DFT results

Task: estimate the rev-vdW-DF2 result for the band of the antisymmetric Si-N stretch of NH bonded to two Si (mixed with the bend of NH bonded to two Si; one mode per cell) at the reacting site after the step N-H* + Hf(NMe2)4 → N-Hf(NMe2)3* + HNMe2 on β-Si3N4(0001) with 6.0 NH2 and 6.0 NH per nm² (1.5 nm² cell) (remark: such values missed their lab check in r2SCAN+rVV10; the product may have lower forms).
Answer: harmonic wavenumber 906 cm-1

Task: estimate the PBEsol at r2SCAN's lattice result for Sb on Si's site next to interstitial N in diamond cubic Si (space group Fd-3m) (charge +2, Cs symmetry, local vibrational mode: the 2nd highest of 2).
Answer: harmonic frequency calculated in the 64-atom host supercell with one k-point 864 cm-1

Task: estimate the rev-vdW-DF2 result for the band of the antisymmetric Si-Cl stretch of Cl bonded to Si (mixed with the skeletal bend at Si bonded to three Cl and O; the lower in wavenumber of 2 such; one mode per cell) at the reacting site after the step O-H* + SiCl4 → O-SiCl3* + HCl on OH-terminated amorphous SiO2 (4.1 OH nm⁻²) (1.5 nm² surface cell) (remark: such values missed their lab check in r2SCAN+rVV10; one small patch, and a learned potential made the glass; the product may have lower forms).
Answer: harmonic wavenumber 574 cm-1

Task: estimate the r²SCAN result for a native C interstitial complexed with the N interstitial (C_i–N_i) in 4H-SiC (4H polytype, charge -1, C1 symmetry, local vibrational mode: the 4th highest of 7) (remark: may lie within the host's longitudinal optical band).
Answer: harmonic wavenumber 998 cm-1, harmonic frequency with ¹³C substituted for ¹²C at the defect C atom 993 cm-1 and harmonic wavenumber (¹³C in place of ¹²C at a nearby C) 986 cm-1

Q: What does RPBE at r2SCAN's lattice give for a C substitutional on O complexed with a S substitutional on O (C_O–S_O) in baddeleyite-type HfO2 (charge +4, at a 3-fold site of O, C1 symmetry, local vibrational mode: the 3rd highest of 3) (remark: its lab check passed, but had no case like this; may lie within the host's longitudinal optical band)?
A: The harmonic wavenumber is 832 cm-1.

Q: What does GGA-PBEsol give for the band of the Si-H stretch of SiH2 bonded to two Ge (the lower in wavenumber of 2 such; one mode per cell) at the reacting site before the step Cl* + H* → HCl(g) (with both atoms from the first of two neighbouring top atoms that aren't dimerised (SiH-Cl and SiH-H); each site atom also has an outer H) on otherwise H-covered Ge(001)-2×1, with its top layer of Si (2.6 nm² surface cell)?
A: The harmonic wavenumber is 2080 cm-1.

Task: estimate the ωB97X-D3(BJ) result for gaseous AsF2⁺ (singlet, cation of: arsenic difluoride).
Answer: harmonic wavenumber of normal mode 1 of 3 in order of increasing frequency 308 cm-1, harmonic wavenumber of normal mode 2 of 3 in order of increasing frequency 837 cm-1 and harmonic wavenumber of normal mode 3 of 3 in order of increasing frequency 854 cm-1